First-principles data

We ran r2SCAN+rVV10 on a shorted capacitor of polar (Pca21) Hf0.5Zr0.5O2 (001) between O-ended RuO2(100) electrodes (8 cation planes thick, ordered alloy, rutile RuO2 strained to fit the film, abrupt single-domain model, polarization counted from cubic fluorite, with 1/2 O removed and 1/2 N added for each outermost cation at its top interface, polarized away from the top interface, at the interface that the polarization points toward) (remark: not checked against measurements; an electrode reconstructed; the film reconstructed here) and found that its areal density of O(film)–Ru(electrode) contacts is 7.6 per nm², its shortest O(film)–Ru(electrode) distance is 1.86 Å, its average O(film)–Ru(electrode) contact distance is 2.02 Å, its areal density of Zr(film)–O(electrode) contacts is 6.3 per nm², its shortest Zr(film)–O(electrode) distance is 2.02 Å and its average Zr(film)–O(electrode) contact distance is 2.17 Å.